With transition-state theory on PBEsol with r²SCAN+rVV10's prefactor, we obtain for a single Y atom adsorbed on monolayer MoS₂ (remark: the same calculation in r2SCAN+rVV10 missed its lab check on barriers) a hop frequency per pathway in the easiest direction at 25 °C of 5.6e+06 s⁻¹, a hop frequency per pathway in the easiest direction at 100 °C of 8.7e+07 s⁻¹, a hop frequency per pathway in the easiest direction at 250 °C of 2e+09 s⁻¹ and a hop frequency per pathway in the easiest direction at 400 °C of 1.1e+10 s⁻¹.
With r2SCAN meta-GGA, we obtain for the Mg_Si defect in 4H-carborundum (space group P6₃mc) (4H polytype, charge -2, C3v symmetry, local vibrational mode: the highest of 4, mostly of atoms other than the defect's Mg, 2-fold degenerate) (remark: may lie within the host's longitudinal optical band) an ω_harm of 968 cm-1.
Calculations on an O atom (bonded to 1 In, 2 Ga and 1 Zn; 3.17 Å from the defect) at an O vacancy (charge 0; the missing O was bonded to 1 Ga and 3 Zn; nearest metals Zn at 1.5 Å, Zn at 1.6 Å, Zn at 1.6 Å, Ga at 2.7 Å and In at 3.5 Å) in amorphous indium gallium zinc oxide with an atomic ratio of In:Ga:Zn = 1:2:1 with LAK on r²SCAN geometries (remark: such values missed their lab check; a learned potential made the glass) yield a ¹⁷O quadrupolar coupling constant C_Q of -1.42 MHz.
Calculations on gaseous Al(AsH3) (name: (arsine)aluminium) with ωB97M-V//ωB97X-D3(BJ) yield an Al 3p AO contribution to the ionized MO (vertical ionization) of 78 %, a H 1s AO contribution to the ionized MO (vertical ionization) of 8 %, an As 4p AO contribution to the ionized MO (vertical ionization) of 5 %, a portion of the vertically ionised orbital falling outside the shells occupied in the free atoms of 9 % and an rms radius of the hole orbital for vertical ionization of 2.2 Å.
With r²SCAN-D4//ωB97X-D3(BJ), we obtain for the removal of one fluorine atom from an isolated WF₃(NH₂) molecule to leave WF₂(NH₂) (remark: not checked against measurements; a ground state's spin is unsure) a bond dissociation energy at 0 K of 5.30 eV.
With ωB97M-V/SMD//B3LYP-D4, we obtain for the aqueous cleavage of the Si-Ge bond of Si(OSiH3)2(GeH3)-GeH3 (a cluster model of SiGe under its native oxide) by F⁻ (3 further explicit waters, etchant at 1 mol/L, associative path) (remark: this method missed its lab check) a ΔEel(separated reactants → reactant complex) of -30.9 kJ mol⁻¹, an electronic energy ΔE of the first TS (formation of the silicon-fluorine bond) with the isolated reactants as zero of -45.8 kJ mol⁻¹, an electronic energy of adduct IM1 with respect to the separated reactants of -57.4 kJ mol⁻¹, an electronic energy ΔE of the second TS (rupture of the Si–Ge bond) measured from the separated reactants of -40.5 kJ mol⁻¹, an electronic energy ΔE of intermediate 2 (after bond scission, with a new group bound to the centre) referenced to the free reactants of -54.9 kJ mol⁻¹ and an electronic energy of TS3 (Si–O bond formation) relative to separated reactants of -39.4 kJ mol⁻¹.
Calculations on the initial uptake of TaCl5 after the inhibitor (dimethylamino)trimethylsilane (100 Pa; a layer with a one-molecule gap in each cell wherever it stays) on bare W(110) as against amorphous SiO₂ with 4.1 × 10¹⁴ OH/cm² (precursor supplied at 10 Pa) with transition-state theory on r²SCAN+rVV10 (no better than guessing on published processes) (remark: this method missed its lab check on sticking probabilities; first steps on ideal surfaces, not a film's selectivity; one patch of a glass that a learned potential made; the slab has a lower form; this approach missed its lab check on selectivity; uptake on W(110) may be too high) yield an orders of magnitude by which uptake on W(110) is faster than on SiO₂ at 250 °C of 4.4.
With scalar-relativistic r²SCAN, we obtain for an isolated system of one neutral sodium atom and one neutral silver atom (lowest state found, a positive value means Ag is the positive end of the dipole) a dipole moment at a separation of 0.5 Å of 0.45 D, a dipole moment at a separation of 0.6 Å of -0.22 D, a dipole moment at a separation of 0.7 Å of -0.83 D, a dipole moment at a separation of 0.8 Å of -0.68 D, a dipole moment at a separation of 0.9 Å of -0.48 D and a dipole moment at a separation of 1 Å of -1.68 D.
With r2SCAN meta-GGA, we obtain for a Ga atom (bonded to 4 O; 3.46 Å from the defect) at an O vacancy holding two H (charge +2; as one H on metal and a hydroxyl; the missing O was bonded to 1 In, 1 Ga and 1 Zn; nearest metals In at 2.0 Å, Ga at 2.0 Å, Zn at 2.5 Å, Zn at 2.9 Å and Ga at 2.9 Å) in melt-quenched amorphous InGaZnO₄ (quench rate 3 K/ps) (remark: not checked against measurements; a learned potential made the glass; without the cell's charged background, about 0.2 eV higher per unit of positive charge; with the core hole its sign may differ) an initial-state chemical shift of the Ga 1s binding energy from its mean in the defect-free film of 0.05 eV and a defect-induced initial-state shift in the Ga 1s binding energy of the same atom of 0.07 eV.
With detailed balance with unit sticking on optB88-vdW//rev-vdW-DF2, we obtain for SiHBr₃* on Mo(110) (remark: the same calculation in rev-vdW-DF2 missed its lab check on binding energies; some starts fell apart, so it may be short-lived) a common logarithm of the desorption rate coefficient k_des in s⁻¹ at 200 °C of 5.8, a common logarithm of the desorption rate coefficient k_des in s⁻¹ at 300 °C of 7.6 and a common logarithm of the desorption rate coefficient k_des in s⁻¹ at 400 °C of 8.8.
Calculations on a single H trapped at an O vacancy in amorphous In–Ga–O with an In:Ga cation ratio of 3:1 (site mean) with HSE06 (relaxed in HSE06) (remark: a learned potential made the glass; not checked against measurements; leaves out levels buried in the valence band, so may be too shallow; some of its traps are shallow in r2SCAN, and may ionise in a larger cell) yield a filled Kohn-Sham defect level relative to the conduction band minimum, charge -1 of -0.68 eV.
With r2SCAN meta-GGA, we obtain for polar orthorhombic (Pca21) Hf0.5Zr0.5O2 with B on 6.25% of the cation sites and compensating vacancies on 1.56% of the O sites (stress-free, one quasi-random Hf15Zr15B2O63 cell) (remark: not checked against measurements; uncertain, as one strain is very soft) a Hill bulk modulus, BH of 191 GPa and a Hill average of the shear modulus, μH of 86 GPa.